Within r2SCAN+rVV10, orthorhombic BaLaMnSe4 (#63) is found to have a magnetic moment of 0.57 μB per atom. Mn2Ti2O7 (C2/m) was studied in r2SCAN+U, where its magnetic moment equals 0.73 μB per atom. Within DFT (r2SCAN), cubic Ba4O12Pa3Sr (#229) is found to have a magnetic moment of 0.02 μB per atom. Within DFT (r2SCAN), Li2Tl2NpS4 (C2/m) is found to have a magnetic moment of 0.33 μB per atom. Within r2SCAN+U, CoPaF6 (R-3) is found to have a magnetic moment of 0.50 μB per atom. Within r2SCAN+U, Na2MnFeO4 (P2/m) is found to have a magnetic moment of 0.00 μB per atom. VNi12Si3 (P4/mmm) was studied in DFT (r2SCAN), where its magnetic moment equals 0.01 μB per atom. cubic FeGaRhV (#216) was studied in DFT (r2SCAN), where its magnetic moment equals 0.00 μB per atom. orthorhombic Ba2BiEuNa3Sb2 (#38) was studied in r2SCAN+rVV10, where its magnetic moment equals 0.78 μB per atom. CrW2O6 (P3) was studied in r2SCAN+U, where its magnetic moment equals 0.67 μB per atom. Within DFT (r2SCAN), tetragonal Fe3IrRh12 (#123) is found to have a magnetic moment of 0.25 μB per atom. Within DFT (r2SCAN), Fe3ZnC (R-3m) is found to have a magnetic moment of 0.00 μB per atom. Sc7Al (Fm-3m) was studied in DFT (r2SCAN), where its magnetic moment equals 0.00 μB per atom. Within r2SCAN+rVV10, Pb2Cu10O4(SeO3)4Cl7 (Cm) is found to have a magnetic moment of 0.08 μB per atom. triclinic C26H20Eu2N4O18 (#2) was studied in r2SCAN+rVV10, where its magnetic moment equals 0.09 μB per atom. monoclinic Cl3OPu2 (#12) was studied in r2SCAN+U, where its magnetic moment equals 0.00 μB per atom.